Simulation summary

compound; case; functional; remark; E_seg relative to a substitutional site in bulk Ru (negative if bound) [eV]
Al at the Σ7 (0001) twist GB in hcp Ru; replacing ruthenium 3.2 Å from the grain-boundary plane, one solute atom for every 1.33 nm²; DFT-r2SCAN; this method missed its lab check; 0.09